First-principles data

We ran r²SCAN on Gd7LuO12 (I212121) and found that its mh* (∥ c) is 8.0 m0, its b-axis hole mass mh,b is 8.8 m0 and its hole effective mass along the a axis is 10 m0.

We ran r2SCAN+U on lithium titanium vanadium oxide (Li₂TiVO₄) (P2/m, #10) and found that its average volume per atom is 9.1 Å³/atom.

When strontium thulium rhenium oxide (Sr₂TmReO₆) (Fm3̄m, #225) is calculated with r²SCAN, the ε′(633 nm) is 3.5 and the imaginary permittivity ε″ at 633 nm is 0.06.

We ran r²SCAN on CsGd(CO3)2 (P-1) and found that its total magnetic moment per atom is 0.00 μ_B/atom.